Ti3Ir2NiGa3 (P-62m) / PBEsol / elastic constant C33 270.5 GPa / elastic constant C44 101.8 GPa / Poisson's ratio (Hill average) 0.289 / longitudinal speed of sound in a polycrystal 5.534 km/s / transverse speed of sound in a polycrystal 3.015 km/s / elastic Debye temperature 412.4 K
Hf3NbN4 (P-6m2) / PBEsol / elastic constant C33 557.4 GPa / elastic constant C44 136.6 GPa / Poisson's ratio (Hill average) 0.258 / longitudinal speed of sound in a polycrystal 6.366 km/s / transverse speed of sound in a polycrystal 3.634 km/s / elastic Debye temperature 538.0 K
InB2P2Sb (P3m1) / BEEF-vdW / elastic constant C33 217.8 GPa / elastic constant C44 51.44 GPa / Poisson's ratio (Hill average) 0.243 / Vickers hardness (empirical estimate) 7.762 GPa / longitudinal speed of sound in a polycrystal 5.656 km/s / transverse speed of sound in a polycrystal 3.296 km/s
ZrOSe (P4/nmm, no. 129) / r2SCAN / elastic constant C33 182.9 GPa / elastic constant C44 93.46 GPa / Poisson's ratio (Hill average) 0.274 / longitudinal speed of sound in a polycrystal 6.134 km/s / transverse speed of sound in a polycrystal 3.424 km/s / elastic Debye temperature 459.9 K
LiCaP (P-6m2, no. 187) / PBEsol / elastic constant C33 112.7 GPa / elastic constant C44 19.39 GPa / Poisson's ratio (Hill average) 0.234 / longitudinal speed of sound in a polycrystal 6.478 km/s / transverse speed of sound in a polycrystal 3.818 km/s / elastic Debye temperature 469.3 K
Li2RaSnSe4 (I-42m, no. 121) / PBEsol / elastic constant C33 42.21 GPa / elastic constant C44 15.31 GPa / Poisson's ratio (Hill average) 0.293 / longitudinal speed of sound in a polycrystal 3.280 km/s / transverse speed of sound in a polycrystal 1.773 km/s / elastic Debye temperature 195.8 K
YAu4Sn (P6/mmm, no. 191) / PBEsol / elastic constant C33 123.5 GPa / elastic constant C44 12.16 GPa / Poisson's ratio (Hill average) 0.429 / longitudinal speed of sound in a polycrystal 3.084 km/s / transverse speed of sound in a polycrystal 1.090 km/s / elastic Debye temperature 135.7 K
Ni2CuMg3 (P-3m1, no. 164) / PBEsol / elastic constant C33 189.5 GPa / elastic constant C44 32.17 GPa / Poisson's ratio (Hill average) 0.325 / longitudinal speed of sound in a polycrystal 5.261 km/s / transverse speed of sound in a polycrystal 2.678 km/s / elastic Debye temperature 370.0 K